Simulation summary

TiNb2Pd8 (C2/m) by DFT-r2SCAN -> unsigned quadrupole coupling constant (QCC) of Nb 13.3 MHz, highest Nb NQR frequency 2.21 MHz
C4H6N2OS (P212121) by r²SCAN+rVV10 -> unsigned quadrupole coupling constant (QCC) of S 33.2 MHz, highest S NQR frequency 16.8 MHz
K2LiTl3I6 (C2/m) by r²SCAN+rVV10 -> unsigned quadrupole coupling constant (QCC) of Li 0.040 MHz, highest Li NQR frequency 0.020 MHz
Sr4InS5 (I4) by r²SCAN+rVV10 -> unsigned quadrupole coupling constant (QCC) of In 14.3 MHz, highest In NQR frequency 2.38 MHz
Rb2PuBr6 (Fm-3m) by r²SCAN+U -> unsigned quadrupole coupling constant (QCC) of Br 65.4 MHz, highest Br NQR frequency 32.8 MHz
ScHf2NbCo8 (R3m) by DFT-r2SCAN -> unsigned quadrupole coupling constant (QCC) of Nb 11.8 MHz, highest Nb NQR frequency 1.97 MHz
CuCo(PO4)2 (P21/m) by r²SCAN+U -> unsigned quadrupole coupling constant (QCC) of Co 151 MHz, highest Co NQR frequency 30.5 MHz
MoNiPt2 (Pmmn) by DFT-r2SCAN -> unsigned quadrupole coupling constant (QCC) of Ni 4.84 MHz, highest Ni NQR frequency 2.58 MHz
VPd4Pt4 (I4/mmm) by DFT-r2SCAN -> unsigned quadrupole coupling constant (QCC) of Pd 48.0 MHz, highest Pd NQR frequency 13.7 MHz
Ru2NbIn (P4/mmm) by DFT-r2SCAN -> unsigned quadrupole coupling constant (QCC) of Nb 30.4 MHz, highest Nb NQR frequency 5.06 MHz, EFG Vzz (In) -4.76 ×10²¹ V/m², (Vxx − Vyy)/Vzz at the In site 0.00, unsigned quadrupole coupling constant (QCC) of In 88.9 MHz, highest In NQR frequency 14.8 MHz
Mg2Ga4Ge (I4/mmm) by DFT-r2SCAN -> unsigned quadrupole coupling constant (QCC) of Ga 26.8 MHz, highest Ga NQR frequency 14.1 MHz, EFG Vzz (Ge) 5.70 ×10²¹ V/m², (Vxx − Vyy)/Vzz at the Ge site 0.00, unsigned quadrupole coupling constant (QCC) of Ge 27.0 MHz, highest Ge NQR frequency 4.51 MHz
MnCrVSe4 (Cm) by DFT-r2SCAN -> unsigned quadrupole coupling constant (QCC) of Cr 4.32 MHz, highest Cr NQR frequency 2.16 MHz, EFG Vzz (V) -2.30 ×10²¹ V/m², (Vxx − Vyy)/Vzz at the V site 0.70, unsigned quadrupole coupling constant (QCC) of V 2.89 MHz, highest V NQR frequency 0.587 MHz
Sc2Ir4AlSi3 (P-4m2) by DFT-r2SCAN -> unsigned quadrupole coupling constant (QCC) of Al 2.48 MHz, highest Al NQR frequency 0.743 MHz
Ca6In5N (R-3c) by DFT-r2SCAN -> unsigned quadrupole coupling constant (QCC) of N 0.104 MHz, highest N NQR frequency 0.078 MHz
BaLaZnRuO6 (I-4) by DFT-r2SCAN -> unsigned quadrupole coupling constant (QCC) of La 67.9 MHz, highest La NQR frequency 14.6 MHz, EFG Vzz (Zn) 1.12 ×10²¹ V/m², (Vxx − Vyy)/Vzz at the Zn site 0.05, unsigned quadrupole coupling constant (QCC) of Zn 3.31 MHz, highest Zn NQR frequency 0.992 MHz
NpHIBr (R3m) by r²SCAN+rVV10 -> unsigned quadrupole coupling constant (QCC) of I 143 MHz, highest I NQR frequency 42.8 MHz, EFG Vzz (Br) 3.39 ×10²¹ V/m², (Vxx − Vyy)/Vzz at the Br site 0.02, unsigned quadrupole coupling constant (QCC) of Br 25.3 MHz, highest Br NQR frequency 12.6 MHz